DFT results

compound	symmetry	system	method	remark	result
trigonal C3Hf2Nb	P-3m1, trigonal	zirconium-for-niobium substitution, 1 out of 4	r2SCAN	-	unit-cell edge length a 3.254 Å; lattice parameter c 7.975 Å; ⟨dNN⟩ (dopant site, 6-fold coordination) 2.312 Å; lattice volume change on a per-atom basis 1.262 %
monoclinic B4Mo3V	Pm, monoclinic	-	r2SCAN	-	V/N 10.0 Å³ per atom
orthorhombic La4PSb3Y2	Amm2, orthorhombic	-	r2SCAN	-	V/N 30.3 Å³ per atom
orthorhombic gallium orthotantalate	Cmmm, orthorhombic	sulfur-for-oxygen substitution (next to 1 Ga and 2 Ta), 1 out of 16	PBEsol	-	energy of substitution 4.08 eV
orthorhombic AlAs5BGa3	Imm2, orthorhombic	(100) facet, 7.7 Å thick film	HSE06	doubtful: it includes the strain energy of another functional's geometry	surface formation energy 0.67 J m⁻²
monoclinic Bi3Sb3Se2Te7	Cm, monoclinic	phosphorus-for-selenium substitution (next to 1 Bi and 2 Sb), 1 out of 6	r2SCAN+D3(BJ)	-	unit-cell edge length a 22.14 Å; b lattice parameter 4.256 Å; lattice parameter c 10.63 Å; ⟨dNN⟩ (dopant site, 3-fold coordination) 2.665 Å; lattice volume change on a per-atom basis -1.291 %
triclinic Ca2ClGe2Hf2O9	P1, triclinic	widely separated impurity pair	r2SCAN+D3(BJ)+SOC	doubtful: it includes the strain energy of another functional's geometry	pair binding energy (negative = bound) -2.717 eV
rhombohedral rubidium chloride	R3m, rhombohedral	selenium-for-chlorine substitution (site 2 of 2), 1 out of 14	ωB97X	-	theoretical energy separation between the highest filled and lowest empty states 6.623 eV; total spin moment per cell 1 Bohr magnetons